trigonal Ge₆SSeTe₄ (space group P3m1, no. 156), -2% biaxial strain parallel to (0001) by r²SCAN+rVV10 → mean atomic volume 25 Å^3/atom
Cl3F (space group Cmc21), at 2 GPa by PET-OMAD-S+D3(BJ) (machine-learned potential) (remark: without LO-TO splitting) → highest phonon wavenumber at q = 0 (without LO–TO splitting) 501 cm^-1
Ca4MgTe4S (space group Immm) by PBEsol (remark: doubtful: the cell and its end members may not have kept one structure) → ΔE_mix vs. Immm Ca₄MgS₅ and Immm Ca₄MgTe₅ 32.86 meV per atom
tetragonal Sn₂YZn (space group P4/mmm, no. 123), keeping the MgYSn₂ lattice by r²SCAN-L → density of states N(E) averaged over approximately EF ± 0.2 eV 0.453 states/eV per atom, mean Fermi velocity ⟨vF⟩ 7.224 10⁵ m/s